Calculated properties

With AM05, we obtain for orthorhombic SnCdZn5O8 (Immm) a formation energy from the elements of -1.3 eV/atom.
With r2SCAN+rVV10, we obtain for orthorhombic Cu3PtYLa3 (Pmm2) a formation energy from the elements of -0.4 eV/atom.
With r2SCAN+SOC, we obtain for tetragonal BiTi2Hf2Sb (I4mm) (remark: doubtful: it includes the strain energy of another functional's geometry) a formation energy from the elements of -0.4 eV/atom.
Calculations on Ca2AgInSe4 (I-42m) with PET-MAD-S 1.6 (machine-learned potential) yield a formation energy from the elements of -1.2 eV/atom.
Calculations on tetragonal Cu4NiPd (P4/mmm) with PBEsol yield a formation energy from the elements of 0.0 eV/atom.
Calculations on Cs3KH4S2Se2 (P1) with MS-B86bl yield a formation energy from the elements of -0.8 eV/atom.
With rVV10, we obtain for a sheet of ThSe2Cl2 (C2/m) (1 layer) a formation energy from the elements of -1.6 eV/atom.
Calculations on monoclinic BiIn3Te (P21/m) with r2SCAN (remark: doubtful: it includes the strain energy of another functional's geometry) yield a formation energy from the elements of -0.1 eV/atom.
Calculations on triclinic HgTeCl (P-1) with r2SCAN+D3(BJ)+SOC yield a formation energy from the elements of -0.5 eV/atom.
Calculations on tetragonal NbSiSe (P4/nmm) with r2SCAN (remark: doubtful: it includes the strain energy of another functional's geometry) yield a formation energy from the elements of -0.7 eV/atom.
With PBEsol, we obtain for tetragonal Ni3Pt (I4/mmm) a formation energy from the elements of -0.1 eV/atom.
Calculations on tetragonal Mg4Ca8Sr (I4/mmm) with HSE06 yield a formation energy from the elements of 0.0 eV/atom.
Calculations on tetragonal ZnAg4Au5 (P4/mmm) with PBEsol yield a formation energy from the elements of -0.1 eV/atom.
With mBEEF, we obtain for Ti2Pd3Au4 (C2/m) (remark: doubtful: it includes the strain energy of another functional's geometry) a formation energy from the elements of -0.6 eV/atom.
With PBEsol, we obtain for tetragonal Bi5SnIn2Ni4 (P-42m) a formation energy from the elements of 0.0 eV/atom.
With PET-OMAD-S (machine-learned potential), we obtain for orthorhombic ordered SnSe1.5Te0.5 (Pmn21) (remark: doubtful: it includes the strain energy of another functional's geometry) a formation energy from the elements of -0.3 eV/atom.
Calculations on rhombohedral Ni6Pt (R-3) with HSE06 (remark: doubtful: it includes the strain energy of another functional's geometry) yield a formation energy from the elements of -0.2 eV/atom.
Calculations on trigonal Ni7Ti5 (P-3m1) with r2SCAN+rVV10 (remark: doubtful: it includes the strain energy of another functional's geometry) yield a formation energy from the elements of -0.3 eV/atom.
Calculations on tetragonal ordered Sr0.5Ca0.5RhGe (P4mm) with r2SCAN+rVV10 yield a formation energy from the elements of -0.8 eV/atom.
With r2SCAN, we obtain for tetragonal ordered Hf0.2Zr0.8Zn (P4/mmm) a formation energy from the elements of -0.3 eV/atom.
Calculations on Nb5Ge (Cmmm) with vdW-DF3-opt1 (remark: doubtful: it includes the strain energy of another functional's geometry) yield a formation energy from the elements of -0.2 eV/atom.
With PBEsol, we obtain for SrCa2LaNi8 (R3m) a formation energy from the elements of -0.2 eV/atom.
With vdW-DF, we obtain for cubic InCoIrSc (F-43m) (remark: doubtful: it includes the strain energy of another functional's geometry) a formation energy from the elements of -0.4 eV/atom.
Calculations on a sheet of Hf2VS6 (R-3) (1 layer) with rVV10 yield a formation energy from the elements of -1.3 eV/atom.